| formula | space group | method | shear modulus [GPa] | Young's modulus [GPa] | Poisson ratio | density [g/cm³] | hydrostatic bulk modulus [GPa] | universal anisotropy index |
|---|---|---|---|---|---|---|---|---|
| Cu₂Li₃O₄ | C2/m, no. 12 | DFT-r2SCAN | 41.6 | 105 | 0.26 | 4.04 | 44.3 | 4.7 |
| ordered Sn₀.₂Ge₀.₈Te | Immm, no. 71 | r2SCAN+rVV10 | 35.7 | 87.0 | 0.22 | 6.37 | 51.4 | 3.7 |